Simulation summary

According to HSE, a complex of a N self-interstitial and a P substitutional on N in GaN (remark: shallow levels aren't counted) has a lowest stable charge of -1 e.

According to r²SCAN with HSE06 band edges, an O self-interstitial in BaSb2B2O7 [R32, No. 155] (in the growth that favours it most) (remark: further charges may be stable) has a formation energy with Fermi level at valence band top (charge 0) of 1.59 eV and a formation energy with Fermi level at valence band top (charge -2) of 7.09 eV.